formula	system	theory	remark	per-N average adsorption energy relative to gaseous NH3 minus 3/2 gaseous H2, negative if exothermic [eV]
chemisorbed atomic N layer on the Ru(10-10) surface	θ_N = 10.1 atoms/nm²	rev-vdW-DF2	this method missed its lab check on pure metals; metastable, as a structure with two adatoms bonded lies lower	0.45